DFT results

Compound, Symmetry, System, Functional, Remark, Defect formation energy [eV]
monoclinic WNbGeSi3, Pm, "neutral antisite germanium on the silicon sublattice (next to 4 Ge, 3 Nb, 1 Si and 2 W), supercell size: 24 atoms, reference: pure elements", r2SCAN+SOC, doubtful: it includes the strain energy of another functional's geometry, 0.52
trigonal Zn6S5Se, P3m1, "neutral vacancy on the sulfur sublattice (site 3 of 5), supercell size: 36 atoms, reference: pure elements", PW91, doubtful: it includes the strain energy of another functional's geometry, 3.23
hexagonal CuS, -, "neutral vacancy on the sulfur sublattice (5-fold site), 36-atom simulation cell, S-rich chemical potentials", PET-MAD-S 1.6 (machine-learned potential), -, 2.83
Pb3SSeTe, P3m1, "neutral Se-on-Pb antisite (next to 3 S and 3 Se), 24-atom cell, from the pure elements", DFT (r2SCAN), -, 2.53
hexagonal Be3SrO4, P-62c, "neutral vacancy on the oxygen sublattice (3-fold site), supercell size: 48 atoms, reference: pure elements", SevenNet-l3i5 (machine-learned potential), -, 6.71
Ba2ZrTiO6, Fm-3m, "neutral Ti-on-Ba antisite, 30-atom cell, from the pure elements", DFT (PBEsol), -, 3.34
kotulskite (PdTe), P6_3/mmc, "neutral vacancy on the palladium sublattice, 32-atom simulation cell, Pd-rich chemical potentials", DFT (PBE), doubtful: it includes the strain energy of another functional's geometry, 0.08
monoclinic InSc3YN5, Cm, "neutral vacancy on the scandium sublattice (site 3 of 3), supercell size: 30 atoms, reference: pure elements", SevenNet-0 (machine-learned potential), -, 6.93
tetragonal Au2Mn, I4/mmm, "neutral vacancy on the gold sublattice, 27-atom simulation cell, Mn-rich chemical potentials", DFT (r2SCAN), doubtful: it includes the strain energy of another functional's geometry, 0.66
orthorhombic ZrO2, Pca2_1, "neutral vacancy on the zirconium sublattice, 24-atom simulation cell, O-rich chemical potentials", r2SCAN+rVV10, doubtful: it includes the strain energy of another functional's geometry, 5.68
rhombohedral Bi2Te3, R-3m, "neutral vacancy on the tellurium sublattice (3-fold site), 35-atom simulation cell, Te-rich chemical potentials", PBE+D4, doubtful: it includes the strain energy of another functional's geometry, 1.73
hexagonal Al9Co2Eu, P6/mmm, "neutral aluminum interstitial, supercell size: 24 atoms, reference: pure elements", DFT (PBE), -, 2.01
hexagonal MoTaS4, P-6m2, "neutral vacancy on the molybdenum sublattice, supercell size: 24 atoms, reference: pure elements", optB88-vdW, doubtful: it includes the strain energy of another functional's geometry, 6.36
orthorhombic Ag2AuPd, Pmm2, "neutral vacancy on the silver sublattice (next to 6 Ag, 2 Au and 4 Pd), supercell size: 32 atoms, reference: pure elements", MACE-MPA-0 (machine-learned potential), -, 0.89
trigonal AlInPSb, P3m1, "neutral antisite aluminum on the indium sublattice, supercell size: 36 atoms, reference: pure elements", DFT (PBEsol), -, -0.32
PtSnSe4, -, "neutral vacancy on the selenium sublattice (next to 1 Pt and 2 Sn) in a sheet, in-plane strain εxx = εyy = -2%, 36 atoms per cell, elemental reference states", DFT (LDA), doubtful: it includes the strain energy of another functional's geometry, 1.82
monoclinic Zn5SSe4, Cm, "neutral vacancy on the selenium sublattice (site 1 of 4), supercell size: 30 atoms, reference: pure elements", SevenNet-0 (machine-learned potential), -, 3.47
monoclinic Pt3SnSSe7, Pm, "neutral vacancy on the platinum sublattice (next to 2 S and 4 Se), supercell size: 24 atoms, reference: pure elements", DFT (PBEsol), doubtful: it includes the strain energy of another functional's geometry, 3.06
trigonal MoWTaN3, P3m1, "neutral vacancy on the nitrogen sublattice (next to 3 Ta and 3 W), supercell size: 24 atoms, reference: pure elements", DFT (PBE), -, 1.87
rhombohedral Ge2Si3C5, R3m, "neutral vacancy on the carbon sublattice (site 2 of 5), supercell size: 40 atoms, reference: pure elements", MACE-MPA-0 (machine-learned potential), -, 2.10
trigonal WTaSe4, P-3m1, "neutral hydrogen at an interstitial site, supercell size: 36 atoms, reference: pure elements", SevenNet-l3i5 (machine-learned potential), doubtful: it includes the strain energy of another functional's geometry, 3.04
orthorhombic Hf4CN2, Cmme, "neutral antisite carbon on the nitrogen sublattice (site 2 of 2), supercell size: 28 atoms, reference: pure elements", DFT (r2SCAN), doubtful: it includes the strain energy of another functional's geometry, 1.76
In4GaAs2Sb3, Cm, "neutral Ga-on-Sb antisite (site 3 of 3), 30-atom cell, from the pure elements", MACE-MPA-0 (machine-learned potential), -, 0.67
AlN, -, "neutral N-on-Al antisite in a sheet, 32-atom cell, Al-rich", DFT (PBE), -, 10.31